Computed values

Co(775) in Fm-3m, vicinal to (111), no surface reconstruction by r2SCAN+rVV10 on rescaled PBEsol geometries (remark: not checked against measurements) -> E_surf 2.88 J/m² [experimental value: Co (Fm-3m): mean surface energy 2.282 J/m² (high temperature, near melting point)]
F/Si(100)-(2×1) (1 ML, one F per dimer atom), O atom (in O2Ru; bonded to Ru, and to Si of the surface) of reacted RuO4 (split into O2Ru (on Si) and 2 × O (on Si)), coverage = 0.85/nm2 by HSE06 ΔSCF on r2SCAN+rVV10 geometries (remark: not checked against measurements; other products may be lower; less sure, as electrons probably drifted into a level that the hole pulls down) -> EB(O 1s) − EB(O 1s, O bonded to Ru in RuO4 gas) -2.27 eV
hydrogen interstitial close to the amorphous Al2O3/amorphous Si3N4 interface, 2.4 Å from interface 2 in a-Si3N4, bonded to 1 N for q = +1 and to 1 Si for q = -1 by HSE06 (remark: one site in one model; not converged with the cell's size; its depth differs with its charge; this method missed its lab check) -> effective electron correlation energy, U_eff, of the defect in charge state 0 -3.83 eV
the reaction Rh(hfac)(CO)2* → Rh(hfac)(CO)* + CO* on Rh(211) precovered with 11.2 B per nm², 1.78 nm² cell, hfac: hexafluoroacetylacetonate by harmonic transition-state theory on rev-vdW-DF2 (remark: this method missed its lab check on clean surfaces' barriers; may be too fast, as any rise to the separated fragments isn't counted) -> log10 of the forward rate constant in s⁻¹ at 200 °C 11.6, log10 of the forward rate constant in s⁻¹ at 300 °C 11.9, log10 of the forward rate constant in s⁻¹ at 400 °C 12.1, log10 of the reaction probability per gas-surface collision at 300 °C 0.0
perovskite BaZrO3:La,N (1 La_Ba + 1 N_O per 8 f.u.), most stable configuration found, fully relaxed, P1 symmetry, pseudocubic a ≤ b ≤ c, clamped single-domain values at 0 K by LDA (remark: the same calculation in r2SCAN+rVV10 missed its lab check; a very soft mode makes the permittivity uncertain along one axis; functionals disagree on whether it's polar; the cell is polar, so this may be a frozen ferroelectric's response) -> min. principal dielectric constant (static) 41.3, intermediate principal static relative permittivity 42.7, largest principal zero-frequency dielectric constant 97.7
Ir(111), with a quarter layer of O in fcc hollows (2×2), surface O atom (bonded to Ir, and to Mo of the adsorbate; 0.9 Å above the adsorbate-free surface's top heavy atom) beside reacted MoCl5 (split into Cl4Mo (on Ir and O) and Cl (on Ir)), coverage 0.98 per nm² by r2SCAN+rVV10 (remark: other products may be lower) -> O–Ir bond length 2.08 Å, distance from surface O to the bonded Mo atom of the adsorbate 1.75 Å
bare, unpassivated NiSi(010) (space group No. 62, Pnma setting, b shortest), surface Ni atom (bonded to 6 Si, and to Ti of the adsorbate; 1.3 Å below the adsorbate-free surface's top heavy atom; one of 2 alike) beside reacted TiI4 (split into I2Ti (on Ni and Si), I (on Si) and I (on Ni)), coverage = 0.89/nm2 by r2SCAN ΔSCF on r2SCAN+rVV10 geometries (remark: its lab check passed, but had no case like this; the thin slab distorts; the surface is metastable, as it has a lower form; other products may be lower) -> Ni 2p3/2 relative binding energy (substrate line set to zero) -0.53 eV, Ni 2p3/2 CLS in the initial-state approximation, relative to the substrate peak -0.41 eV, relaxation contribution to the Ni 2p3/2 chemical shift with respect to the substrate peak -0.12 eV
Aurivillius-phase SrBi2Ta2O9 in Cmc2_1, Au interstitial (Au_i) by r²SCAN -> Bader charge of the Au atom in charge state +5 1.07 e, Bader charge of the Au atom in charge state +3 1.14 e, Bader charge of the Au atom in charge state +1 0.33 e, Bader charge of the Au atom in charge state -1 -0.47 e
wurtzite AlN co-doped with Sr (12.5% of cation sites) and Si (12.5% of cation sites), stress-free, single Al36Sr6Si6N48 special quasirandom structure, collective polarization reversal through the hexagonal-BN-like intermediate by r²SCAN (remark: not checked against measurements) -> barrier height for polarization switching 357.8 meV per formula unit, E_reversed − E_initial (dopants fixed in place) -11.4 meV per formula unit, Psp (half the switching charge along c) 128.0 μC/cm2
W(110), with half a layer of O in threefold hollows (2×1), reaction MeOH → OMe* + H* (dissociative adsorption), 1.13 nm² cell by r2SCAN+rVV10 -> transition-state interatomic distance of the H–O bond broken in the reaction 1.18 Å, lower bound on the imaginary vibrational wavenumber of the transition state 843 cm^-1
hydroxylated (-111)-oriented monoclinic HfO2 surface with 2.3 × 10¹⁴ terminal and 2.3 × 10¹⁴ bridging OH per cm², band of the umbrella of CH3 bonded to C (mixed with the bend of CH bonded to two C and Ru; C-C stretch of CH bonded to two C and Ru; one mode per cell) at the reacting site after the step O-H* + Ru(EtCp)(dmpd) → O-Ru(EtCp)* + Hdmpd (dmpd = 2,4-dimethylpentadienyl), computational cell 1.3 nm² in area by r2SCAN+rVV10 (remark: such values missed their lab check in r2SCAN+rVV10; the product may have lower forms) -> harmonic vibrational frequency 1386 cm^-1
AlN(10-10) with 1 ML NH2 atop surface Al and 1 ML H atop surface N (one per site), band of the bend of NH bonded to Al and Hf (mixed with the bend of NH bonded to three Al; the higher in wavenumber of 2 such; one mode per cell) at the reacting site before the step N-H* + N-Hf(NH2)3* → (N)2Hf(NH2)2* + NH3 (earlier: HfCl4 binds at N-H and loses Cl as HCl, then NH3 replaces the grafted group's Cl with NH2, releasing HCl (three times)), computational cell 0.9 nm² in area by r2SCAN+rVV10 -> contribution of the assigned motion to the band 35 %